DFT results

harmonic transition-state theory on rev-vdW-DF2 run on reaction Ni(acac)2* → Ni(acac)* + acac* on Al/Ni-terminated NiAl(110) precovered with 1.8 CH3CH(CH2)CH3 per nm², 1.64 nm² cell, acac: acetylacetonate (remark: this method missed its lab check on clean surfaces' barriers; the barrier may be far too high, as the top wasn't joined to the reactant; no saddle, as the path falls straight to the products; may be too fast, as any rise to the separated fragments isn't counted) finished: log10 of the forward rate constant in s⁻¹ (200 °C) = 8.2, log10 of the forward rate constant in s⁻¹ (300 °C) = 8.9, log10 of the forward rate constant in s⁻¹ (400 °C) = 9.4, log10 of the reaction probability per collision from the gas (300 °C, if the layer doesn't block it) = 0.0
DD-PBE0 on HSE06 geometries run on m-HfO2, Rh replacing Hf, charge 0, spin 1/2, about C1 symmetry, nucleus: Rh with 6 O at 1.91 to 2.17 Å, part of the defect and with the most spin finished: net spin on the atom (in its Voronoi cell) = 0.743 electrons
HSE06 ΔSCF on r²SCAN+rVV10 geometries run on bare m-ZrO2(-111) surface, surface O atom (bonded to H and 2 Zr; 0.1 Å above the adsorbate-free surface's top heavy atom) beside reacted H2Se (split into HSe (on Zr) and H (on O)), adsorption density 0.75 nm⁻² (remark: its lab check passed, but had no case like this; other products may be lower) finished: core-level O 1s binding energy (from the vacuum level of the adsorbate-free surface, calibrated to one measured line) = 536.72 eV, core-level O 1s binding-energy shift (relative to the substrate's own line) = 1.54 eV
r²SCAN run on an N dangling bond (backed by two Si) near the interface of Si3N4 on the polar faces of Al0.25Ga0.75N, 2.4 Å into the amorphous Si3N4 from interface 2, the N face, (000-1), of Al0.25Ga0.75N against Si3N4, total charge 0, reaction: N-H + H′2 → N-H′ + HH′ (remark: one path at one site in one model; an end point may not be fully relaxed; the path dips below its end; not checked against measurements) finished: energy of the final state relative to the neutral passivated site alone and H2 in the gas = 0.35 eV